DFT results

NbB₂ [P6/mmm], Fᵢ migration, slowest direction, parallel to [001] / r2SCAN + harmonic transition-state theory (remark: not checked against measurements; the real crystal is probably full of vacancies, unlike this ideal one; most of the impurity would be trapped at vacancies, so a measured diffusivity would be lower) / base-10 logarithm of the diffusivity D (m²/s) at 100 °C -18.8 / base-10 logarithm of the diffusivity D (m²/s) at 400 °C -12.9 / base-10 logarithm of the diffusivity D (m²/s) at 800 °C -10.2 / activation energy for diffusion from the Arrhenius slope at 400 °C 0.97 eV / log10 D0 (D0 in m²/s, T = 400 °C) -5.7
first transition state in the aqueous cleavage of the Hf-N bond of HfF3-NHHf(OH)3 (a cluster model of the oxidised surface of a nitride of Hf) by HF with H3O⁺, 3 further explicit waters, etchant at 1 mol/L, its parts already together, a path on which the metal first binds the new group; at this point: Hf-F forms / ωB97M-V/SMD//B3LYP-D4 / Hf-N Wiberg bond order (bond to the leaving group) 0.48 / intrinsic atomic orbital partial charge on the central hafnium atom 1.89 e / IAO partial charge of the leaving nitrogen atom -0.96 e / Wiberg bond index of the forming Hf–F bond 0.08
the reaction RhF3* → RhF2* + F* on Al/Rh-terminated RhAl(110) precovered with 3.0 Cl per nm², 1.01 nm² cell / rev-vdW-DF2 (remark: the saddle has no imaginary mode on a rigid slab; the saddle is mainly another motion than the bond's breaking; further bonds break past the saddle) / stretched Rh-F bond length in the TS geometry (bond breaking) 3.94 Å / net Bader charge of the adsorbate at the transition state -2.25 e / ZPE(TS) − ZPE(reactant state) -0.04 eV
antipolar orthorhombic (Pbca) HfO2 with Ca on 6.25% of the cation sites and compensating vacancies on 3.12% of the O sites, clamped to the polar phase's (111) plane at -2% biaxial strain, in its own lowest orientation, one quasi-random Hf30Ca2O62 cell / GGA-PBEsol (remark: not checked against measurements) / film energy relative to the polar orthorhombic phase (Pca2_1) film -23.8 meV per formula unit
(110) face of bare niobium, ordered monolayer of the phosphonic acid C4H11O3P (R-PO(OH)2 → RPO3H* + ½ H2, R = butyl) / rev-vdW-DF2 (remark: not checked against measurements; a small difference, which magnifies errors) / differential reaction energy per molecule from 3.72 to 4.34 molecules/nm² (negative = favorable) -3.2 eV / differential reaction energy per molecule from 4.34 to 5.21 molecules/nm² (negative = favorable) -2.5 eV
H-covered GaN(000-1), reaction SiH2(g) + H* → SiH3* (insertion in a surface bond) at a surface N atom, H on three top atoms in four, 1.05 nm² cell / transition-state theory on rev-vdW-DF2//r2SCAN+rVV10 (remark: not checked against measurements; a structure isn't fully relaxed) / log10 of the gas-surface reaction rate in s⁻¹ per free site at a reactant gas pressure of 1 Torr and 900 °C 2.1 / log10 of the gas-surface reaction rate in s⁻¹ per free site at a reactant gas pressure of 1 Torr and 1100 °C 2.3
wurtzite AlN [P63mc], interstitial N, net spin 1 μB at charge +2 and 2 μB at charge +1 / DD-r2SCAN (remark: such values missed their lab check) / vertical emission energy for recombination of a conduction band electron with the defect in charge state +2 4.13 eV / Franck-Condon photoionization energy for hole release from charge +2 2.52 eV
short-circuited TaC(111)/ZnO(0001)/TaC(111) capacitor with a wurtzite film and Ta-terminated electrodes, t = 8 cation layers, B1 TaC strain-matched to the film, single-domain state / r2SCAN+rVV10 (remark: not checked against measurements; an interface reacted; carriers spilled into the film in r2SCAN+rVV10, so barriers and fields reflect a pinned band edge, not the interface) / out-of-plane polarization at the film center normalized to the bulk value 103 %
bare Ru(10-10) following bromine adsorption, 6.5 × 10¹⁴ cm⁻² Br added, reaction HBr(g) → Br(surface) + 1/2 H2(g), cell area 0.92 nm² / RPBE//r2SCAN+rVV10 (remark: r2SCAN+rVV10 missed its lab check; r2SCAN+rVV10's magnetism here may be an artefact) / average reaction energy from zero to this coverage -1.26 eV
rutile (TiO₂), Cr(Ti) center, charge 0, spin 1, about C2 symmetry, nucleus: Cr with 6 O at 1.76 to 2.08 Å, part of the defect and with the most spin / DD-PBE0 on HSE06 geometries / ∫(ρ↑ − ρ↓) dV over the atom's Voronoi cell 1.968 electrons
Si₀.₅Ge₀.₅(001)/SiO₂ interface with Si₀.₅Ge₀.₅ pseudomorphically strained to Si, Si dangling bond (backed by two Si and one Ge, a model of the Pb1 centre) near the interface, 1.0 Å into the Si0.5Ge0.5 from interface 1, total charge 0, reaction: Si• + HCl → Si-Cl + H / r2SCAN + harmonic transition-state theory (remark: one path at one site in one model; a route with other bond changes is lower; only H's modes are counted; no tunnelling; not checked against measurements) / factor by which the forward reaction is faster with hydrogen than with deuterium at 125 °C 4.3 / factor by which the forward reaction is faster with hydrogen than with deuterium at 400 °C 2.4 / reverse H/D kinetic isotope effect at 125 °C 1.3 / reverse H/D kinetic isotope effect at 400 °C 1.4
4H-SiC, Be(C) center, 4H polytype, charge -1, spin 1/2, on the quasi-cubic site of C, about Cs symmetry, nucleus: C with 4 Si at 1.88 to 1.92 Å, 3.08 Å from the atom with the most spin, mean of 2 alike / PBEsol on HSE06 geometries / isotropic ¹³C hyperfine coupling constant 20.5 MHz / axial component b of the carbon-13 hyperfine tensor (A∥ = a + 2b) 8.49 MHz / ∫(ρ↑ − ρ↓) dV over the atom's Voronoi cell 0.081 electrons
a-Ga-Zn-O (cation ratio Ga:Zn = 5:1), O atom (bonded to 2 Ga and 1 Zn; 1.60 Å from the defect) at interstitial H (charge +1; as a hydroxyl; nearest metals Ga at 2.4 Å, Ga at 2.5 Å, Ga at 2.5 Å, Zn at 3.0 Å and Ga at 3.1 Å) / r²SCAN (remark: not checked against measurements; a learned potential made the glass; without the cell's charged background, about 0.2 eV higher per unit of positive charge; with the core hole its sign may differ) / initial-state O 1s core-level shift (CLS) from the mean O binding energy in the defect-free film 0.58 eV / initial-state oxygen 1s core-electron binding energy minus that of the same atom without the defect 0.58 eV
non-crystalline In–Ga–Zn oxide with [In]:[Ga]:[Zn] = 3:2:1, O atom (bonded to 3 In and 1 Ga at 1.87 to 2.32 Å), pristine, quenched model 7 / LAK on r2SCAN geometries (remark: such values missed their lab check; a learned potential made the glass) / ¹⁷O C_Q 4.14 MHz
the aqueous oxidation of the Si-Si bond of SiF3-SiF3 (a cluster model of silicon) by H2O2, 3 further explicit waters, etchant at 1 mol/L, multistep oxidation / ωB97M-V/C-PCM//B3LYP-D4 (remark: this method missed its lab check) / ΔG(TS5) vs. separated reactants (H transfer, 25 °C) 24.4 kJ mol⁻¹ / Gibbs free energy of the fifth intermediate (adduct) relative to the separated reactants at 25 °C 13.3 kJ mol⁻¹ / ΔG(INT6) vs. separated reactants (adduct, 25 °C) 4.6 kJ mol⁻¹ / Gibbs energy of the seventh transition state relative to the separated reactants (2 Si-O bonds form, Si-Si breaks, O-O breaks and H transfer, 25 °C) 19.4 kJ/mol / ΔGPC relative to isolated reactants (T = 25 °C) -594.8 kJ mol⁻¹
α-Al₂O₃, Hf(Al)-N(O) complex, most stable geometry for each charge state / r²SCAN (remark: the supercell may bias an open shell's anisotropy; not checked against measurements) / lowest eigenvalue of the elastic dipole tensor in charge state +1, with the Fermi level at the VBM (positive for lattice expansion) 15.8 eV / P2 (principal elastic dipole components ordered P1 ≤ P2 ≤ P3, positive = expansive), q = +1, EF = E_VBM 18.8 eV / maximum eigenvalue of the elastic dipole tensor Pij for q = +1 and EF = E_VBM (positive = expansive) 23.8 eV